Calculated properties

We ran PET-OMat-S (machine-learned potential) on La6In2N [Fm-3m] (remark: without LO-TO splitting) and found that its highest phonon wavenumber at q = 0 (without LO–TO splitting) is 274 cm-1.

We ran HSE06 hybrid DFT on NbMoO5 [#51] (lattice parameters set to IrMoO5 values) and found that its computed VBM–CBM gap is 0.0 eV.

When Ti6CrCo5 [#65] is calculated with MACE-MPA-0 (machine-learned potential), the frequency of the lowest Γ-point optical mode (negative values denote imaginary frequencies) is 121.9 cm-1.

When HfMn2As2 [#139] (+0.5% (110) biaxial strain) is calculated with MS1, the mean density of states in a window of roughly ±0.2 eV centred on EF is 0.725 states/eV per atom.

We ran r2SCAN+D3(BJ) on C18H10Cl2O2Se2 [#14] and found that its volume is 11 Å³/atom.

When HfNbCS [#186] is calculated with DFT (PBEsol), the mean density of states in a window of roughly ±0.4 eV centred on EF is 0.351 states/eV per atom and the energy relative to the ordered P-6m2 structure is -0.343 meV/atom.

When Hf5Ag3 [#123] is calculated with DFT (PBEsol), the volume is 20 Å³/atom.

When KSrSiO3F [#187] is calculated with DFT (PBEsol), the volume is 18 Å³/atom.

When LiCu3ZrTe4 [#215] is calculated with PET-OMat-S (machine-learned potential), the frequency of the lowest Γ-point optical mode (negative values denote imaginary frequencies) is 55.01 cm-1.

When CsOsF6 [#166] (under uniaxial strain of +1% in the [1-100] direction) is calculated with r2SCAN meta-GGA (remark: doubtful: two programs disagree under PBEsol), the direction-averaged hole mass mh (harmonic mean) is 8.352 m0.

We ran MACE-MPA-0 (machine-learned potential) on Li2HgSiSe3Te [P1] (P1 order with 50% unlike pairs) and found that its G_VRH is 12.02 GPa, its polycrystalline Young's modulus (Hill) is 31.34 GPa, its maximum zone-centre phonon frequency ω_max of the modelled cell is 419.7 cm-1, its energy relative to the ordered Cm structure is -0.607 meV/atom, its isotropic Poisson ratio (VRH) is 0.304 and its longitudinal wave speed cL in a polycrystal is 3.003 km s⁻¹.

When C20H8N2S4 [#14] (external pressure of 2 GPa) is calculated with DD-RSH-CAM, the computed direct band gap is 3.377 eV.

We ran r2SCAN meta-GGA on Ca4Ag3Ge [#166] (under uniaxial strain of -1.6% in the [11-20] direction) and found that its mean density of states in a window of roughly ±0.2 eV centred on EF is 0.415 states/eV per atom, its ΔE vs. the undeformed cell is 1.342 meV/atom and its uniaxial stress σ (positive in tension) is -1.055 GPa.

When Ta5Sn3 [#140] is calculated with SG4, the computed VBM–CBM gap is 0.0 eV.

We ran DFT (PBEsol) on Mn2AlB2 MAB phase [Cmmm] (-2.4% biaxial strain in the (100) plane) and found that its maximum distance from Al to its first-shell neighbors is 2.210 Å and its ε⊥ (normal to the (100) plane) is 1.528 %.

We ran PET-MAD-S 1.6 (machine-learned potential) on Nb2CoIr [Pmn21] (-1.5% biaxial strain in the (010) plane) (remark: doubtful: it relaxed to a cell whose proportions differ from the given one's by over 8%) and found that its volume is 16 Å³/atom.